## Ru3 Sn7 in Im-3m
DFT-r2SCAN results
mean Ru on-site force constant: 187 N/m
mean Sn on-site force constant: 116 N/m

## Fe2 O9 Se3 in P63/m
r2SCAN+U results
mean Fe on-site force constant: 246 N/m
mean Se on-site force constant: 542 N/m
mean O on-site force constant: 231 N/m

## Co1 Ru7 in P-6m2
DFT-r2SCAN results
mean Co on-site force constant: 152 N/m
mean Ru on-site force constant: 235 N/m

## Ba3 Nb2 O9 Sr1 in P63/m
DFT-r2SCAN results
mean Ba on-site force constant: 89 N/m
mean Sr on-site force constant: 154 N/m
mean Nb on-site force constant: 531 N/m
mean O on-site force constant: 172 N/m

## La2 Ni1 O6 Zn1 in R-3
r2SCAN+U results
mean La on-site force constant: 169 N/m
mean Zn on-site force constant: 184 N/m
mean Ni on-site force constant: 533 N/m
mean O on-site force constant: 168 N/m

## Cu1 In1 Mg2 Se4 in Cm
r2SCAN+rVV10 results
mean Cu on-site force constant: 52 N/m
mean Mg on-site force constant: 103 N/m
mean In on-site force constant: 133 N/m
mean Se on-site force constant: 120 N/m

## Cd1 Hg1 Mg2 Se4 in I-42m
r2SCAN+rVV10 results
mean Mg on-site force constant: 97 N/m
mean Hg on-site force constant: 70 N/m
mean Cd on-site force constant: 91 N/m
mean Se on-site force constant: 114 N/m

## As4 Ga2 Si1 Zn1 in I-42m
DFT-r2SCAN results
mean Zn on-site force constant: 107 N/m
mean Ga on-site force constant: 153 N/m
mean Si on-site force constant: 210 N/m
mean As on-site force constant: 183 N/m

## Ir1 O6 Sr1 Te1 in P312
DFT-r2SCAN results
mean Sr on-site force constant: 96 N/m
mean Ir on-site force constant: 657 N/m
mean Te on-site force constant: 638 N/m
mean O on-site force constant: 225 N/m

## C3H4LiN7O in P-1
r2SCAN+rVV10 results
mean Li on-site force constant: 80 N/m
mean C on-site force constant: 869 N/m
mean O on-site force constant: 510 N/m
mean N on-site force constant: 633 N/m
mean H on-site force constant: 230 N/m

## Ca1 S4 Sr3 in Cmmm
r2SCAN+rVV10 results
mean Sr on-site force constant: 94 N/m
mean Ca on-site force constant: 73 N/m
mean S on-site force constant: 85 N/m

## Mg3 Mn1 Ni2 in Fd-3m
DFT-r2SCAN results
mean Mg on-site force constant: 76 N/m
mean Mn on-site force constant: 150 N/m
mean Ni on-site force constant: 107 N/m